Simulation summary

ωB97M-V//ωB97X-D3(BJ) predicts that the gas-phase oxidative addition RuCl4 + HCl → RuHCl5 (remark: this method missed its lab check on transition metals' reaction enthalpies; a ground state's spin is unsure; spin-contaminated; a species has a lower, rearranged form) has an enthalpy of reaction at 298 K of 212.1 kJ mol⁻¹, a Δ_rG(100 °C, 1 bar) of 257.6 kJ mol⁻¹, a Δ_rG(200 °C, 1 bar) of 269.4 kJ mol⁻¹, a Δ_rG(300 °C, 1 bar) of 280.8 kJ mol⁻¹ and a Δ_rG(400 °C, 1 bar) of 292.1 kJ mol⁻¹.
LAK on r²SCAN geometries predicts that AlSb (F-43m) with Si on 6.25% of the Sb sites (1.1×10²¹ cm⁻³) (periodic array of neutral dopants, at the undoped r2SCAN+rVV10 lattice, no spin-orbit coupling) (remark: not checked against measurements) has a ΔE_V on doping (host-core aligned) of 0.119 eV, a VBM spectral weight of 99 %, a silicon character of the valence band edge of 3.8 %, a doping-induced conduction band edge shift (aligned at the host cores) of 0.078 eV, a fraction of spectral weight preserved at the conduction band edge of 99 % and a percentage contribution of silicon to the conduction band minimum (CBM) of 1.3 %.